First-principles data

| formula | space group | theory | elastic-constant Debye temperature T_D [K] |
|---|---|---|---|
| rhombohedral BiSbCr2O6 | R3, no. 146 | MACE-MPA-0 (machine-learned potential) | 283.6 |